{"formula": "hexagonal La2O3", "sg": "P-3m1", "case": "C on La's site", "xc": "HSE06", "remark": "C_La(-5) may not be converged; C_La can rearrange into a lower defect; the host may rearrange around C_La(-5)", "net spin moment (charge -5) [μB]": 0}
{"formula": "monoclinic HfO2", "sg": "P21/c", "case": "Al on Hf's site next to interstitial Cu", "xc": "HSE06", "net spin moment (charge +3) [μB]": 1, "net spin moment (charge +2) [μB]": 0, "net spin moment (charge +1) [μB]": 1, "net spin moment (charge 0) [μB]": 0, "net spin moment (charge -2) [μB]": 0}
{"formula": "monoclinic ZrO2", "sg": "P21/c", "case": "F on O's site next to a vacancy of Zr", "xc": "HSE06", "remark": "the host may rearrange around F_O–v_Zr(+1); F_O–v_Zr can rearrange into a lower defect", "net spin moment (charge +1) [μB]": 0}
{"formula": "zinc-blende Si0.5Ge0.5", "case": "arsenic-fluorine pair (As_Si–F_i), an ordered alloy", "xc": "HSE06", "net spin moment (charge 0) [μB]": 0}
{"formula": "diamond cubic elemental silicon", "sg": "Fd-3m, No. 227", "case": "indium-copper pair (In_Si–Cu_i)", "xc": "HSE06", "net spin moment (charge 0) [μB]": 0}
{"formula": "α-quartz silicon dioxide", "case": "boron-fluorine pair (B_Si–F_O)", "xc": "HSE06", "net spin moment (charge 0) [μB]": 0}
{"formula": "ordered Hf0.5Zr0.5O2", "sg": "Pc, No. 7", "case": "tungsten replacing hafnium, an ordered alloy", "xc": "HSE06", "remark": "some electrons of W_Hf(-6) may be the host's own; W_Hf(-6) may not be converged; the host may rearrange around W_Hf(-6)", "net spin moment (charge -6) [μB]": 0}
{"formula": "hexagonal gallium(III) nitride", "case": "beryllium-iron pair (Be_Ga–Fe_Ga)", "xc": "HSE06", "net spin moment (charge +1) [μB]": 3, "net spin moment (charge 0) [μB]": 4, "net spin moment (charge -1) [μB]": 5, "net spin moment (charge -2) [μB]": 4}